Simulation summary

matlockite-type BaFCl (under 1.5 GPa pressure) was studied in DFT-PBE, where its effective mass of electrons equals 0.57 m₀.

cubic Ni1 Pt1 Si1 (#216) (under 5 GPa pressure) was studied in DFT-PBE, where its cell parameter a equals 5.566 Å, its density equals 10.86 g/cc, its average nearest-neighbour interatomic distance equals 2.410 Å, its min. Si–1NN distance equals 2.410 Å, its longest Si bond length in the first coordination shell equals 2.410 Å and its relative change in volume ΔV/V0 equals -2.683 %.

monoclinic Ir1 Si8 Ti7 (#6) was studied in MACE-MPA-0 (machine-learned potential), where its bulk modulus K equals 146 GPa.

Within PET-OMat-S+D3(BJ) (machine-learned potential), trigonal ordered SnS1.75Se0.25 (#156) ([0001] axis strained uniaxially by +3%) is found to have a total energy per atom referenced to zero strain of 1.466 meV atom⁻¹ and a uniaxial stress σ (positive in tension) of 0.670 GPa.

Within PW91, cubic PbTiO3 (Pm-3m) (started as Pmmm) is found to have an E − E(P4mm) of 36.38 meV atom⁻¹.

Within optB88-vdW, trigonal ordered SnS1.5Se0.5 (#156) ((0001)-plane biaxial strain: +2%) is found to have a calculated band gap Eg of 0.47 eV.

Rb4Au6S5 (P31m) was studied in DFT-PBEsol, where its ΔEf equals -0.60 eV per atom.

Experiment gives Bi2Te3 (R-3m) a formation enthalpy of -0.16 eV/atom (298 K). Within DFT (r2SCAN), rhombohedral Bi2Te3 (#166) is found to have a ΔEf of 0.04 eV per atom.